Computed values

HSE06 gives a neutral vacancy on the Sb sublattice (VSb) (site 2 of 2) in Sr$_{8}$Sb$_{5}$Te (I$\bar{4}$, no. 82) (vs. pure elements, 28 atoms/cell) (remark: doubtful: it includes the strain energy of another functional's geometry) a ΔE$_{f}$ of 1.30 eV.